Simulation summary

hexagonal close-packed Ni by r2SCAN → nearest neighbours (Ni–Ni) 2.45 Å
TbErAg2S4 (space group Cmm2, #35) by r2SCAN → nearest neighbours (Ag–S) 2.59 Å, nearest neighbours (Er–S) 2.73 Å, nearest neighbours (Tb–S) 2.76 Å
Zr$_{6}$ON$_{5}$ (space group C2/m) by r2SCAN → nearest neighbours (Zr–N) 2.21 Å, nearest neighbours (Zr–O) 2.37 Å
La$_{4}$CaSe$_{5}$ (space group I4/m) by r2SCAN+rVV10 → nearest neighbours (Ca–Se) 2.94 Å, nearest neighbours (La–Se) 3.02 Å
NbCs$_{5}$O$_{4}$F$_{2}$ (space group Amm2) by r2SCAN+rVV10 → nearest neighbours (Nb–O) 1.86 Å, nearest neighbours (Cs–F) 2.89 Å, nearest neighbours (Cs–O) 2.89 Å
PtPd$_{2}$CaB (space group P4/mmm) by r2SCAN → nearest neighbours (Pt–B) 2.09 Å, nearest neighbours (Pd–B) 2.16 Å, nearest neighbours (Ca–Pd) 3.01 Å
Cs$_{3}$Te$_{2}$OF$_{10}$ (space group I4/mmm) by r2SCAN → nearest neighbours (Te–O) 2.01 Å, nearest neighbours (Te–F) 2.04 Å, nearest neighbours (Cs–F) 3.17 Å
K2CePd3S6 (space group Fmmm) by r2SCAN+rVV10 → nearest neighbours (Pd–S) 2.34 Å, nearest neighbours (Ce–S) 2.74 Å, nearest neighbours (K–S) 3.17 Å